[r²SCAN+rVV10] PtCoW2 (I4/mmm), neutral W antisite on the Pt site, 36-atom simulation cell: average DOS within approximately ±0.4 eV of the Fermi level = 0.649 states/eV per atom
[vdW-DF-cx] NbTi2Ge2 (P4/mbm): average DOS within approximately ±0.4 eV of the Fermi level = 0.556 states/eV per atom
[OFR2] Bi2VHf6 (P31m), Cd atom occupying a Bi lattice site, substitution level 1/6: average DOS within approximately ±0.4 eV of the Fermi level = 0.799 states/eV per atom
[GGA-PBEsol] Cd2NaCsSb2 (C2/m): average DOS within approximately ±0.4 eV of the Fermi level = 0.135 states/eV per atom
[HSE12s] Ag2AuCa4 (R-3m): average DOS within approximately ±0.4 eV of the Fermi level = 0.594 states/eV per atom
[HSE] Al3RhRu2 (P4/mmm), neutral Ru vacancy, 24-atom simulation cell: average DOS within approximately ±0.4 eV of the Fermi level = 0.317 states/eV per atom
[r²SCAN+D3(BJ)-ATM] TaPd2 (Immm): average DOS within approximately ±0.4 eV of the Fermi level = 0.554 states/eV per atom
[r²SCAN] HgLiRbF6 (P312), neutral F interstitial, 27-atom simulation cell: average DOS within approximately ±0.4 eV of the Fermi level = 0.408 states/eV per atom
[N12] PdYGe2 (P21/m), Zr atom occupying an Y lattice site, substitution level 1/8: average DOS within approximately ±0.4 eV of the Fermi level = 0.384 states/eV per atom
[GGA-PBEsol] copper molybdate-III, Cl atom occupying an O lattice site (next to 1 Cu and 2 Mo), 6.25% Cl substitution (remark: not the ground state): average DOS within approximately ±0.4 eV of the Fermi level = 0.221 states/eV per atom, spin polarization around the Fermi energy = -62.60 %, cell spin magnetic moment = 3 Bohr magnetons, largest single-site spin moment (m_max) = 0.512 Bohr magnetons
[r²SCAN] Ba2FeTaO6 (barium iron tantalate) (P4/mmm), neutral O vacancy (next to 2 Fe), 30-atom simulation cell (remark: not the ground state): average DOS within approximately ±0.4 eV of the Fermi level = 0.166 states/eV per atom, spin polarization around the Fermi energy = -79.11 %, cell spin magnetic moment = 13.11 Bohr magnetons, largest single-site spin moment (m_max) = 3.831 Bohr magnetons
[HSE] Ta8CrCo15 (R-3m): average DOS within approximately ±0.4 eV of the Fermi level = 0.510 states/eV per atom, spin polarization around the Fermi energy = 34.22 %
[r²SCAN] ZrTaSi (P4/nmm): average DOS within approximately ±0.4 eV of the Fermi level = 0.408 states/eV per atom
[MS-B86bl] Sc2TiRh5B2 (P4/mbm), P substituting for B, 1 in 8: average DOS within approximately ±0.4 eV of the Fermi level = 0.290 states/eV per atom
[optPBE-vdW] Co3Ni5 (Pmm2), neutral Co vacancy (site 3 of 3), 32-atom cell: average DOS within approximately ±0.4 eV of the Fermi level = 1.295 states/eV per atom, spin polarization around the Fermi energy = -65.53 %, cell spin magnetic moment = 30.35 Bohr magnetons, largest single-site spin moment (m_max) = 1.725 Bohr magnetons
[HSE] AgScGe (P-62m): average DOS within approximately ±0.4 eV of the Fermi level = 0.140 states/eV per atom